rev-vdW-DF2 predicts that a 6-atom tin nucleus on the clean MgO(100) surface (lowest-energy structure found, unreacted with the surface) (remark: the same calculation in r2SCAN+rVV10 missed its lab check) has a binding energy per atom against isolated adatoms (positive if bound) of 1.52 eV, an energy to detach one atom as an isolated adatom of 2.08 eV, an energy to split into adsorbed clusters of 4 and 2 atoms of 1.68 eV and an energy to split into adsorbed clusters of 3 and 3 atoms of 2.67 eV. GGA-PBEsol predicts that a 6-atom tin nucleus on the clean TiN(100) surface (lowest-energy structure found, unreacted with the surface) (remark: the same calculation in r2SCAN+rVV10 missed its lab check; a larger cell may hold a lower, longer shape) has a binding energy per atom against isolated adatoms (positive if bound) of 0.31 eV, an energy to detach one atom as an isolated adatom of 0.29 eV, an energy to split into adsorbed clusters of 4 and 2 atoms of -0.05 eV and an energy to split into adsorbed clusters of 3 and 3 atoms of 0.32 eV. rev-vdW-DF2 gives a 3-atom Mo cluster on Si(100)-(2×1), with one Cl on each dimer atom (lowest form found, including any reaction with the surface) (remark: the same calculation in r2SCAN+rVV10 missed its lab check; an atom lies within the surface; includes the cost of raising sunken adatoms to the surface; it reacts with the surface, and a lower structure may well be missing) a binding energy per atom against isolated adatoms (positive if bound) of 1.42 eV. RPBE gives a 5-atom Sn cluster on Ta(110) (lowest form found, unreacted with the surface) (remark: the same calculation in r2SCAN+rVV10 missed its lab check) a binding energy per atom against isolated adatoms (positive if bound) of 0.24 eV, an energy to detach one atom as an isolated adatom of 0.13 eV, a binding energy per atom against free atoms (positive if bound) of 3.83 eV and an energy to split into adsorbed clusters of 3 and 2 atoms of 0.34 eV. r²SCAN+rVV10 gives a 3-atom Ta cluster on W(110) (lowest form found, unreacted with the surface) (remark: this method missed its lab check) a binding energy per atom against isolated adatoms (positive if bound) of 0.42 eV, an energy to detach one atom as an isolated adatom of 0.84 eV, an energy per atom relative to the bulk metal of 0.49 eV and a binding energy per atom against free atoms (positive if bound) of 7.81 eV. r²SCAN+rVV10 gives a cluster of 4 Rh atoms on graphene (lowest-energy structure found, unreacted with the surface) (remark: this method missed its lab check) a binding energy per atom against isolated adatoms (positive if bound) of 1.51 eV, an energy to detach one atom as an isolated adatom of 2.71 eV, an energy per atom relative to the bulk metal of 2.87 eV, a binding energy per atom against free atoms (positive if bound) of 2.92 eV and an energy to split into adsorbed clusters of 2 and 2 atoms of 3.26 eV. GGA-PBEsol gives magnesium cluster containing 3 atoms, supported on copper(111) (lowest-energy structure found, unreacted with the surface) (remark: the same calculation in r2SCAN+rVV10 missed its lab check) a binding energy per atom against isolated adatoms (positive if bound) of -0.05 eV, an energy to detach one atom as an isolated adatom of 0.02 eV, an energy per atom relative to the bulk metal of -0.19 eV and a binding energy per atom against free atoms (positive if bound) of 1.90 eV. r²SCAN+rVV10 gives Ir_3 on single-layer MoS2 (lowest-energy structure found, unreacted with the surface) (remark: this method missed its lab check; rests on an intact structure that is metastable against reacting with the surface) a binding energy per atom against isolated adatoms (positive if bound) of 1.00 eV, an energy to detach one atom as an isolated adatom of 1.79 eV, an energy per atom relative to the bulk metal of 3.39 eV and a binding energy per atom against free atoms (positive if bound) of 4.19 eV.